DFT results

WC run on Al₄TiY [F-43m, No. 216] finished: heat of formation = -0.40 eV/atom
PET-OMAD-S (machine-learned potential) run on AgMo₃ [Cmmm, No. 65] finished: heat of formation = 0.22 eV/atom
BEEF-vdW run on HgCd₂S₂Te [P3m1, No. 156] finished: heat of formation = -0.38 eV/atom
AM05 run on GaAl₂Zr₆C₃ [C2/m, No. 12] (remark: doubtful: it includes the strain energy of another functional's geometry) finished: heat of formation = -0.69 eV/atom
DFT-HSE06 run on Ta2Ti3Ir [R-3m] finished: heat of formation = -0.46 eV/atom
optB88-vdW run on Au₃RbSi [R3m, No. 160] finished: heat of formation = -0.25 eV/atom
DFT (LDA) run on Mg2HfO4 [C2/m] finished: heat of formation = -3.30 eV/atom
DFT-PBEsol run on Mg2NiIr [Fm-3m] finished: heat of formation = -0.20 eV/atom